DFT results

[a collision-limit estimate on CCSD(T)//PBE0-D3(BJ)] gas-phase reaction BiMe2(SH) → BiMe2 + SH (remark: not checked against measurements): log10 of an upper bound on the high-pressure rate constant in s⁻¹ (200 °C) = -9.6, log10 of an upper bound on the high-pressure rate constant in s⁻¹ (300 °C) = -4.9, log10 of an upper bound on the high-pressure rate constant in s⁻¹ (400 °C) = -1.6
[LAK ΔSCF on r2SCAN geometries] TiN(001)/amorphous HfO2/TiN(001) with an excess of 5.2 O atoms nm⁻², mean line of the regular O atoms 3 to 5.5 Å from the metal in the amorphous HfO2 in a stack (remark: one small model of the interface; the stack has a lower, rebuilt form; the oxide's binding energies are probably too high): core-level O 1s binding energy (from the Fermi level, calibrated to one measured line) = 530.01 eV
[transition-state theory on HSE06-D3(BJ)//r2SCAN+rVV10] amorphous MoO3 with 4.1 OH/nm² (model of the native oxide on Mo), reaction RuO4 → RuO4 (which only trades O with the surface, and is left with no bond to it), 1.46 nm² surface unit cell, gas-phase pressure of 10 Pa (remark: r2SCAN+rVV10 missed its lab check on sticking probabilities; an upper limit; from a constrained structure, not a true saddle; one patch of a glass that a learned potential made; with estimated vibrations): Arrhenius activation energy of the reaction from the adsorbed state (250 °C) = 1.44 eV, log10 of the rate constant of the reaction from the adsorbed state in s⁻¹ (250 °C) = -0.7, log10 of the forward rate per site in s⁻¹, ignoring the reverse reaction (250 °C) = -9.1
[scalar-relativistic Hartree-Fock] Ca + Ti system (two neutral atoms in free space), lowest state found, referenced to the free atoms (remark: not checked against measurements): interaction energy (1.1 Å apart) = 59.69 eV, interaction energy (1.2 Å apart) = 42.09 eV, interaction energy (1.3 Å apart) = 29.78 eV, interaction energy (1.4 Å apart) = 21.21 eV, interaction energy (1.5 Å apart) = 15.31 eV, interaction energy (1.6 Å apart) = 11.29 eV
[RPBE//rev-vdW-DF2] SiC adsorbed on Ni-terminated δ-Ni2Si(100) (axes b < a < c) (remark: the same calculation in rev-vdW-DF2 missed its lab check; the surface itself rearranges): formation energy (against CH4(g), SiH4(g) and H2(g)) = 2.45 eV
[r2SCAN+rVV10] one antimony atom on free-standing monolayer 1H-WSe2 with a vacancy of one tungsten and three of its selenium neighbours (cut from the upper face), adatom site after deposition from below (remark: this method missed its lab check): height above the sheet's mid-plane = -2.08 Å
[HSE] beta-Si3N4, Zr on the Si site (Zr_Si), charge -1, spin 1/2, about Cs symmetry, nucleus: Si with 4 N at 1.67 to 1.76 Å, 2.93 Å from the atom with the most spin, mean of 2 alike (remark: the isotropic part lacks core polarization): principal ²⁹Si hyperfine value (smallest in size) = 2.41 MHz, principal ²⁹Si hyperfine value (middle in size) = 2.77 MHz, principal ²⁹Si hyperfine value (largest in size) = -9.38 MHz
[ωB97X-D3(BJ)] gaseous Ru(cyclo[C(CH(CH3)2)CHCHC(CH2)CHCH])(chd), chd: 1,3-cyclohexadiene: dipole moment = 2.10 D
[r2SCAN+rVV10] 2H-MoS2 [P63/mmc, No. 194], As on the S site (As_S): Bader charge of the As atom (defect charge -1) = -0.30 e
[r2SCAN+rVV10] a shorted capacitor of tetragonal (P4mm) BaTiO3 (001) between RuO2-ended SrRuO3(001) electrodes, 17 cation planes thick, ending in BaO, cubic perovskite SrRuO3 strained to fit the film, abrupt single-domain model, with Sr in place of all the outermost cations at its top interface, at the bottom electrode (remark: this method missed its lab check; sensitive to spin; includes any change in the interface's bonding): change in the electron barrier on polarization switching (pointing away from the electrode minus toward it) = 0.74 eV, change in the electron barrier on polarization switching (pointing away from the electrode minus toward it, scaled to a thick film) = 1.29 eV, effective screening length = 0.166 Å
[r2SCAN+rVV10] hydrogenated amorphous SiC with 42 atomic percent hydrogen (simulated as Si40C44H60), one Kr atom, energetically preferred site in one glass model, centered 1.64 Å from the nearest atom of the unperturbed network, closest approach Kr–H at 2.37 Å, guest at rest (remark: the glass is a bond-switching model): harmonic wavenumber of the guest with the glass held still (highest mode) = 130 cm-1, harmonic wavenumber of the guest with the glass held still (2nd highest mode) = 90 cm-1, harmonic wavenumber of the guest with the glass held still (3rd highest mode) = 80 cm-1
[TASK on r2SCAN geometries] heavily hafnium-doped β-Ga2O3 (C2/m) with dopants occupying 4.17% of the gallium sites (1.6×10²¹ atoms/cm³), charge-neutral periodic doping, site bonded to 6 oxygen atoms, cell fixed to the undoped r2SCAN lattice, dopant site symmetry m, no spin-orbit interaction (remark: not checked against measurements): dopant scattering potential for electrons (rms matrix element times cell volume, between states 0.67 Å⁻¹ apart and 1.21 eV from the band edge) = 7 eV Å³